Si4O5N2 in the amorphous state, one HCl molecule, at one cell's bottleneck, in a ring of 8 Si, 4 N and 4 O atoms, centred 1.86 Å from the nearest atom of the undisturbed glass, closest contact H to O 2.03 Å / r2SCAN on r2SCAN+rVV10 geometries (remark: not checked against measurements; a learned potential made the glass; for the intact gas, which may also react with the glass) / energy barrier for permeation from the gas phase to the highest saddle point on the most favourable path through the glass: 3.15 eV / migration energy E_m (deepest site to the peak of the lowest-barrier path across the glass): 3.12 eV
Ga2O3 in the amorphous state, 11 O atoms (those within 4 Å of the defect) at interstitial H (charge -1; as H on metal; nearest metals Ga at 1.6 Å, Ga at 2.2 Å, Ga at 2.5 Å, Ga at 2.6 Å and Ga at 3.2 Å) / DFT (r2SCAN) (remark: not checked against measurements; a learned potential made the glass; usually not the lowest form at this charge; includes a lasting rearrangement of the glass; without the cell's charged background, about 0.2 eV higher per unit of positive charge) / average initial-state O 1s core-level binding energy shift relative to the same atoms in the defect-free structure: -0.23 eV
product complex for the gas-phase ligand-exchange reaction PtCl2(CO)2 + BH3 → PtHCl(CO)2 + BH2Cl, singlet / PW6B95-D3(BJ)//ωB97X-D3(BJ) (remark: not checked against measurements) / enthalpy minus the summed enthalpies of the isolated reactants, all at 298 K: -109.6 kJ/mol
appearance of Ta⁺ from gas-phase TaCl under electron impact (co-products: Cl + 2 e⁻) / ωB97M-V//ωB97X-D3(BJ) (remark: not checked against measurements; includes a large, rough spin-orbit shift; a ground state's spin is unsure; an atom's spin-orbit lowering may be too small) / thermochemical threshold at 0 K: 11.99 eV
amorphous In-Ga-Zn oxide (In:Ga:Zn = 5:1:6), In atom (bonded to 6 O; to 5 O without the defect; 2.95 Å from the defect) at interstitial H (charge -1; as a hydroxyl; nearest metals Zn at 2.3 Å, In at 2.6 Å, In at 2.8 Å, Zn at 2.9 Å and In at 2.9 Å) / HSE06 on r2SCAN geometries (remark: such values missed their lab check, which had only other elements; a learned potential made the glass; it may ionize in a larger cell; metals trap two of the electrons, and in HSE06 such forms are almost never as stable as charge +1) / ¹¹⁵In nuclear quadrupole coupling constant (C_Q): -196 MHz
2L WSe2 (R-type, AbA BcB → AbA CaC sliding), under a vertical pressure of 4 GPa, sites lettered from the bottom, anions in capitals / r2SCAN+rVV10 (remark: this method missed its lab check) / width of a shear stacking boundary according to the Frenkel-Kontorova model: 2.75 nm
gas-phase ion-pair formation e⁻ + Rh(allyl)2 → Rh(allyl)⁺ + allyl⁻ + e⁻ / r2SCAN-D4//ωB97X-D3(BJ) (remark: not checked against measurements) / thermochemical threshold at 0 K: 9.23 eV
vacancy on an O site in a stack of amorphous HfO2 with Ti3AlC(001) electrodes on both sides, 3.6 Å from the electrode's outer plane at interface 2, in the amorphous HfO2, at a site bonded to 3 Hf, 7.2×10¹³ per cm² / hybrid DFT (HSE06) (remark: one site in one model; includes a false magnetism of the electrode; far spins add noise; not checked against measurements) / ΔE_f at the gate-electrode Fermi level, O2 molecules as reference: 6.58 eV / O scavenging energy, site to electrode interstitial (negative if favorable): 2.36 eV / energy cost of moving oxygen from this site into an existing carbon vacancy in the electrode (negative when favourable): 1.00 eV / interface segregation energy of O from this site, nearer interface (negative if favourable): 1.29 eV